| formula | space group | system | functional | remark | result |
|---|---|---|---|---|---|
| (100) CaRuAsF surface | P4/nmm, No. 129 | 8.1 Å thick film | PBEsol+DMFT | - | calculated band gap 0.00 eV |
| Pd₃Sn₄ | R-3m, No. 166 | - | SevenNet-0 (machine-learned potential) | - | V/N 21.8 Å^3/atom |
| Cu₂HgSiS₂Te₂ | C2, No. 5 | - | M05 | - | calculated maximum gap around the Fermi energy 2.009 eV; calculated electronic gap between occupied and empty levels 2.009 eV |
| (010) Pb₃SnS₄ surface | P2₁/m, No. 11 | 10.3 Å thick film | r2SCAN | - | surface formation energy 0.35 J m-2 |
| Sr₂CaGa₂Ge₂ | Immm, No. 71 | - | HSE06 | - | average DOS within approximately ±0.2 eV of the Fermi level 0.230 states/eV per atom |
| Cr₂Rh₅ | - | slab cut parallel to the (001) plane, film thickness ca. 10 Å, Miller–Bravais indices {11-23} in the hexagonal parent, Au substitution at the outermost Rh positions | N12 | doubtful | net magnetization 0.14 Bohr magnetons per atom |
| Ca₅Pd₂Ge | Fmmm, No. 69 | Pd-site Ni, 1/8 substitution | PET-OMat-S (machine-learned potential) | - | ΔE_sub 1.30 eV |
| Ta₄NbW₁₁Ge₄Si₂₈ | I4mm, No. 107 | - | PBEsol | - | average DOS within approximately ±0.4 eV of the Fermi level 0.234 states/eV per atom |
| 2H-BaNiO₃ | P6₃/mmc, No. 194 | Ni-site Zr, 1/6 substitution | r2SCAN | - | calculated maximum gap around the Fermi energy 1.746 eV; calculated electronic gap between occupied and empty levels 1.746 eV |
| Sc₆In₂N | Fm-3m, No. 225 | neutral In interstitial, supercell size: 36 atoms | optPBE-vdW | - | average DOS within approximately ±0.4 eV of the Fermi level 0.927 states/eV per atom |
| (001) AgCuAu₂Sn₂ surface | Immm, No. 71 | 6.8 Å thick film | PBEsol | - | surface formation energy 0.74 J m-2 |
| TiZrO | P3m1, No. 156 | - | r2SCAN | - | bulk modulus K 179 GPa |